Computed values

clean (100) surface of TiN, tricarbonyl(trimethylenemethane)ruthenium adsorbed on a full inhibitor layer of benzaldehyde (bound by benzaldehyde → benzaldehyde*; 2.2 per nm²), surface cell area 1.78 nm², p = 10 Pa
functional: transition-state theory on rev-vdW-DF2//r²SCAN+rVV10
remark: not checked against measurements; its electronic state is in doubt; with estimated vibrations
log10 of the equilibrium site occupancy (fraction of sites) by the intact molecule at 250 °C, neglecting reactions: -12.8

a-SiO2 (F coverage: 4.1 nm⁻²), tetrakis(ethylmethylamido)hafnium adsorbed, surface cell area 1.45 nm², p = 10 Pa
functional: transition-state theory on rev-vdW-DF2//r²SCAN+rVV10
remark: not checked against measurements; one patch of a glass that a learned potential made; the slab has a lower form
log10 of the equilibrium site occupancy (fraction of sites) by the intact molecule at 250 °C, neglecting reactions: -9.0

bare Mo(110) surface, AlCl3 adsorbed on a full inhibitor layer of aniline (bound by aniline → C6H6N* + ½ H2; 2.6 per nm²), surface cell area 1.54 nm², p = 10 Pa
functional: transition-state theory on optB88-vdW//r²SCAN+rVV10
remark: not checked against measurements; with estimated vibrations
log10 of the equilibrium site occupancy (fraction of sites) by the intact molecule at 250 °C, neglecting reactions: 0.0

β-Si3N4(0001) with 6.0 OH and 6.0 NH per nm², carrying the product of O-H* + Ru(PhEt)(Et-chd) → O-Ru(PhEt)(Et-chd·H)*, H2 adsorbed, surface cell area 1.50 nm², p = 10 Pa
functional: transition-state theory on r²SCAN+rVV10
remark: not checked against measurements; the slab has a lower form
log10 of the equilibrium site occupancy (fraction of sites) by the intact molecule at 250 °C, neglecting reactions: -7.7